[r²SCAN] Ag2 O4 Si1 Zn1 (space group #7), neutral V_O defect, O-rich growth conditions: E_form = 3.7 eV
[r²SCAN] Ag1 N1 Y3 (space group #221): average volume per atom = 22 Å3/atom